Calculated properties

LMBJ run on tetragonal Rb2K2Na4SeS3 (I4mm) finished: electron effective mass = 0.42 m_0
hybrid DFT (HSE06) run on monoclinic CuAlSeS (Cc) finished: average nearest-neighbor distance around Se (CN = 4) = 2.426 Å, average nearest-neighbor distance around S (CN = 4) = 2.299 Å
SevenNet-l3i5 (machine-learned potential) run on Cd2GeTe4 (I-4), on the lattice of Hg2GeTe4 (remark: without LO-TO splitting) finished: highest Γ-point phonon frequency = 220 cm⁻¹
DFT-PBEsol run on LiTl2AlF6 (Fm-3m) finished: elastic constant C11 = 53.69 GPa, elastic constant C12 = 53.69 GPa, elastic constant C44 = 31.82 GPa